crystal & theory & work of separation [J/m²] & shortest distance across [Å] & interface dipole [eV] \\
\hline
hexagonal CdS(0001)A on top of cubic InP(111)B & r²SCAN+rVV10 & 1.97 & 2.54 & -0.271 \\